DFT results

harmonic transition-state theory on rev-vdW-DF2 run on CoCl₂* + H* → CoCl* + HCl* step on the (110) surface of CoAl, Al/Co-terminated and precovered with 6.6 H per nm², 0.91 nm² cell (remark: this method missed its lab check on clean surfaces' barriers; only an estimate, as no saddle converged) finished: log10 of the forward rate constant in s⁻¹ (200 °C, per site at unit coverages) = -0.6, log10 of the forward rate constant in s⁻¹ (300 °C, per site at unit coverages) = 1.9, log10 of the forward rate constant in s⁻¹ (400 °C, per site at unit coverages) = 3.7, log10 of the backward rate constant in s⁻¹ (300 °C, per site at unit coverages) = 10.7
r2SCAN meta-GGA run on amorphous indium zinc oxide with an atomic In:Zn ratio of 1:5, O atom (bonded to 2 In and 2 Zn; 2.97 Å from the defect) at an O vacancy holding two H (charge +2; as one H on metal and a hydroxyl; the missing O was bonded to 4 Zn; nearest metals Zn at 1.7 Å, Zn at 2.0 Å, Zn at 2.2 Å, Zn at 2.6 Å and In at 3.1 Å) (remark: not checked against measurements; a learned potential made the glass; includes a lasting rearrangement of the glass; without the cell's charged background, about 0.2 eV higher per unit of positive charge; with the core hole its sign may differ) finished: initial-state O 1s binding-energy shift (relative to its element's mean in the defect-free film) = -0.09 eV, initial-state O 1s binding-energy shift (relative to the same atom without the defect) = -0.05 eV
ωB97M-V//ωB97X-D3(BJ) run on gaseous P(SMe)2, name: bis(methanethiolato)phosphorus (remark: not checked against measurements) finished: adiabatic electron affinity = 1.71 eV
r2SCAN meta-GGA run on amorphous indium gallium oxide with an atomic In:Ga ratio of 1:5, Ga atom (neighbours O at 1.86, 1.91, 1.93 and 1.98 Å; H at 1.80 Å; nearest metal Ga at 2.74 Å; 1.8 Å from the defect) at an O vacancy holding two H (charge +2; as one H on metal and a hydroxyl; the missing O was bonded to 1 In and 2 Ga; nearest metals Ga at 1.8 Å, Ga at 1.9 Å, In at 2.3 Å, Ga at 3.1 Å and Ga at 3.3 Å) (remark: not checked against measurements; a learned potential made the glass; without the cell's charged background, about 0.2 eV higher per unit of positive charge; with the core hole its sign may differ) finished: initial-state Ga 1s binding-energy shift (relative to its element's mean in the defect-free film) = 0.54 eV, initial-state Ga 1s binding-energy shift (relative to the same atom without the defect) = 0.43 eV